1. Ag$_{2}$Mg$_{6}$Pd (space group P$\bar{3}$m1, #164): r²SCAN unscreened free-electron (Drude) plasma energy 7.34 eV, minimum principal-axis bare plasma energy ħω_p,min 6.99 eV, ħω of the lowest plasmon 9.89 eV, plasmonic quality factor −ε$_{1}$/ε$_{2}$ at 633 nm 0.93, solar absorptivity of the opaque material 21 %, light transmittance τ$_{v}$ of a 10 nm layer 22 %
2. BiCa$_{2}$O$_{6}$Sb (space group R$\bar{3}$, #148): r²SCAN Sb–O nearest-neighbor distance 2.00 Å, Ca–O nearest-neighbor distance 2.31 Å, Bi–O nearest-neighbor distance 2.35 Å